Computed values

r2SCAN+rVV10 with HSE06 band edges predicts that Cmcm BaPdS2(010) on P63/mmc GaSe(0001), fit 2 has a valence band lineup (BaPdS2 measured from GaSe) of 0.894 eV and a conduction band lineup (BaPdS2 measured from GaSe) of 0.303 eV.
r2SCAN+rVV10 gives Pnnm FeAs2(010) on C2/c Ba2ZnO3(010) a work of separation (WoS) of 0.480 J/m2, a shortest interatomic distance across the interface of 3.42 Å and an interface dipole potential step ΔV of 2.27 eV.